DFT results

Task: estimate the r2SCAN meta-GGA result for RuRh4Ga5 in P4/mmm.
Answer: mean imaginary dielectric constant ε₂ due to interband transitions at wavelengths of 800 to 2500 nm 23

Q: What does r2SCAN meta-GGA give for tetragonal Ir5Zn2SiB2 in P4/mbm?
A: The mean imaginary dielectric constant ε₂ due to interband transitions at wavelengths of 800 to 2500 nm is 22.

Q: What does r2SCAN meta-GGA give for orthorhombic Ti2As in Pnma?
A: The mean imaginary dielectric constant ε₂ due to interband transitions at wavelengths of 800 to 2500 nm is 36.

Q: What does r2SCAN meta-GGA give for monoclinic Pd2Ag4Au3 in C2/m?
A: The mean imaginary dielectric constant ε₂ due to interband transitions at wavelengths of 800 to 2500 nm is 27.

Task: estimate the r2SCAN meta-GGA result for monoclinic Ti5S2 in C2/c.
Answer: mean imaginary dielectric constant ε₂ due to interband transitions at wavelengths of 800 to 2500 nm 43

Task: estimate the r2SCAN meta-GGA result for ScMoSi in Pnma.
Answer: mean imaginary dielectric constant ε₂ due to interband transitions at wavelengths of 800 to 2500 nm 26

Task: estimate the r2SCAN meta-GGA result for tetragonal NbRu2Zn in P4/mmm.
Answer: mean imaginary dielectric constant ε₂ due to interband transitions at wavelengths of 800 to 2500 nm 21

Q: What does r2SCAN meta-GGA give for beta-Nb2C in P-31m?
A: The mean imaginary dielectric constant ε₂ due to interband transitions at wavelengths of 800 to 2500 nm is 35.

Q: What does r2SCAN+rVV10 give for tetragonal BaSc2Sb2 in I4/mmm?
A: The mean imaginary dielectric constant ε₂ due to interband transitions at wavelengths of 800 to 2500 nm is 5.2.

Q: What does r2SCAN meta-GGA give for La2RuCu in P21/m?
A: The mean imaginary dielectric constant ε₂ due to interband transitions at wavelengths of 800 to 2500 nm is 35.

Q: What does r2SCAN meta-GGA give for tetragonal NbCuAl in I4mm?
A: The mean imaginary dielectric constant ε₂ due to interband transitions at wavelengths of 800 to 2500 nm is 32.

Q: What does r2SCAN meta-GGA give for orthorhombic SrCuP2 in Fmm2?
A: The mean imaginary dielectric constant ε₂ due to interband transitions at wavelengths of 800 to 2500 nm is 12.

Task: estimate the r2SCAN meta-GGA result for orthorhombic MoIr2Ge3 in Pmc21.
Answer: mean imaginary dielectric constant ε₂ due to interband transitions at wavelengths of 800 to 2500 nm 31

Q: What does r2SCAN meta-GGA give for rhombohedral MgNi4P2 in R-3m?
A: The mean imaginary dielectric constant ε₂ due to interband transitions at wavelengths of 800 to 2500 nm is 27.

Task: estimate the r2SCAN meta-GGA result for trigonal Ti4Ga2CN in P-3m1.
Answer: mean imaginary dielectric constant ε₂ due to interband transitions at wavelengths of 800 to 2500 nm 29

Q: What does r2SCAN meta-GGA give for tetragonal ZrCuAu in I4mm?
A: The mean imaginary dielectric constant ε₂ due to interband transitions at wavelengths of 800 to 2500 nm is 28.

Task: estimate the r2SCAN meta-GGA result for orthorhombic TbIrGe2 in Immm.
Answer: mean imaginary dielectric constant ε₂ due to interband transitions at wavelengths of 800 to 2500 nm 24

Task: estimate the r2SCAN meta-GGA result for orthorhombic Ca3Cu4Si4 in Immm.
Answer: mean imaginary dielectric constant ε₂ due to interband transitions at wavelengths of 800 to 2500 nm 21

Task: estimate the r2SCAN meta-GGA result for orthorhombic LaRhSi in Pnma.
Answer: mean imaginary dielectric constant ε₂ due to interband transitions at wavelengths of 800 to 2500 nm 35

Task: estimate the r2SCAN meta-GGA result for CaNi2SiP in P4/nmm.
Answer: mean imaginary dielectric constant ε₂ due to interband transitions at wavelengths of 800 to 2500 nm 25

Task: estimate the r2SCAN meta-GGA result for Ti4RhPt3 in Pm.
Answer: mean imaginary dielectric constant ε₂ due to interband transitions at wavelengths of 800 to 2500 nm 29

Task: estimate the r2SCAN meta-GGA result for In2Mo15Se19 in R-3c.
Answer: mean imaginary dielectric constant ε₂ due to interband transitions at wavelengths of 800 to 2500 nm 8.5

Task: estimate the r2SCAN meta-GGA result for WCrSi2 in P4mm.
Answer: mean imaginary dielectric constant ε₂ due to interband transitions at wavelengths of 800 to 2500 nm 33

Task: estimate the r2SCAN meta-GGA result for tetragonal La3Pd7Ga2 in I4/mmm.
Answer: mean imaginary dielectric constant ε₂ due to interband transitions at wavelengths of 800 to 2500 nm 28

Task: estimate the r2SCAN meta-GGA result for hexagonal PrCrGe3 in P63/mmc.
Answer: mean imaginary dielectric constant ε₂ due to interband transitions at wavelengths of 800 to 2500 nm 26

Task: estimate the r2SCAN meta-GGA result for orthorhombic Rh7Ir5 in Cmmm.
Answer: mean imaginary dielectric constant ε₂ due to interband transitions at wavelengths of 800 to 2500 nm 66

Q: What does r2SCAN meta-GGA give for tetragonal ScTiCu4ZnAl in P4/mmm?
A: The mean imaginary dielectric constant ε₂ due to interband transitions at wavelengths of 800 to 2500 nm is 33.

Q: What does r2SCAN meta-GGA give for orthorhombic Y3MoB7 in Cmcm?
A: The mean imaginary dielectric constant ε₂ due to interband transitions at wavelengths of 800 to 2500 nm is 23.

Q: What does r2SCAN meta-GGA give for MgRh3Ga2 in P4/mmm?
A: The mean imaginary dielectric constant ε₂ due to interband transitions at wavelengths of 800 to 2500 nm is 21.

Q: What does r2SCAN meta-GGA give for trigonal Ni3Zn2Sb in P-3m1?
A: The mean imaginary dielectric constant ε₂ due to interband transitions at wavelengths of 800 to 2500 nm is 14.

Task: estimate the r2SCAN+rVV10 result for La2C in R-3m.
Answer: mean imaginary dielectric constant ε₂ due to interband transitions at wavelengths of 800 to 2500 nm 18

Task: estimate the r2SCAN meta-GGA result for tetragonal SrAu12 in I4/mmm.
Answer: mean imaginary dielectric constant ε₂ due to interband transitions at wavelengths of 800 to 2500 nm 43